Computed values

Compound, Theory, "In-L bond length in the reactant (L = leaving ligand, bound through O) [Å]", Total Wiberg-Mayer bond order to the dissociating ligand, Relaxed force constant of the breaking bond [N/m], q_Bader(leaving ligand) in the reactant [e], Electronic bond dissociation energy without fragment relaxation [kJ mol⁻¹]
gas-phase reaction In(OtBu)3 → In(OtBu)2 + OtBu, PBE0-D3(BJ), 1.980, 0.78, 287, -0.60, 309
gas-phase reaction InCl2(OEt) → InCl2 + OEt, PBE0-D3(BJ), 1.961, 0.80, 311, -0.57, 284
gas-phase reaction In(NMe2)(OiPr)2 → In(NMe2)(OiPr) + OiPr, PBE0-D3(BJ), 1.989, 0.76, 271, -0.61, 301
gas-phase reaction InBr3(OMe2) → InBr3 + Me2O, PBE0-D3(BJ), 2.276, 0.28, 76, 0.06, 105